Calculated properties

## RbInO2 [R-3m, no. 166]
r2SCAN+rVV10 results
magnetization M: 0.00 μ_B/atom

## Ti9GeO20 [I-4]
r2SCAN+U results
magnetization M: 0.00 μ_B/atom

## MoSn15Ge8Si7Sb [P1]
r²SCAN results
magnetization M: 0.00 μ_B/atom

## LiHfSnP3 [P-3m1, no. 164]
r2SCAN+rVV10 results
magnetization M: 0.00 μ_B/atom

## NiCoSn2O6 [R-3, no. 148]
r2SCAN+U results
magnetization M: 0.10 μ_B/atom

## half-Heusler titanium nickel tin [F-43m, no. 216]
r²SCAN results
magnetization M: 0.00 μ_B/atom

## Y2Zr2O6ClF [R3m]
r2SCAN+rVV10 results
magnetization M: 0.00 μ_B/atom

## MgIn2Se2S2 [R-3m, no. 166]
r2SCAN+rVV10 results
magnetization M: 0.00 μ_B/atom